First-principles data

Compound	System	Method	Remark	Result
SiF3CH3* → SiF2CH3* + F* on Si-terminated tetragonal MoSi2(112) with 14.5 F/nm² preadsorbed	simulation cell of 1.24 nm² in the surface plane	harmonic transition-state theory on RPBE//rev-vdW-DF2	the surface itself rearranges; the layer rearranges into a higher form than its reference, and a lower one may exist; an adsorbed state may be short-lived; the layer has a lower arrangement that the search missed; counts from the reactant's rearranged layer; the top may be too high, as its layer is in a higher form than the reactant's; may include a further rebuilding of the surface	log10 of the backward rate constant in site⁻¹ s⁻¹ at 300 °C and unit coverages 4.8
PO* → O* + P* on the Si-terminated PtSi(011) surface (b < a < c setting)	-	harmonic transition-state theory on rev-vdW-DF2	this method missed its lab check on barriers; the surface itself rearranges	log10 of the backward rate constant in site⁻¹ s⁻¹ at 300 °C and unit coverages 9.8
SiF2I2* decomposition to SiFI2* + F* on the Si termination of C49-TiSi2(021) in the a < c < b cell setting	-	harmonic transition-state theory on RPBE//rev-vdW-DF2	the path may rise further; only an estimate, as no saddle converged	log10 of the backward rate constant in site⁻¹ s⁻¹ at 300 °C and unit coverages 2.8; log10 γ at 300 °C, γ = reaction probability per gas-surface collision -14.2
the reaction MoF6* → MoF5* + F* on Mo(321)	-	harmonic transition-state theory on optB88-vdW//rev-vdW-DF2	the same calculation in rev-vdW-DF2 missed its lab check on barriers; it probably has a faster way to split; no saddle, as the path falls straight to the products; a reactant or product has no intact minimum; further bonds break past the saddle	log10 of the backward rate constant in site⁻¹ s⁻¹ at 300 °C and unit coverages -8.0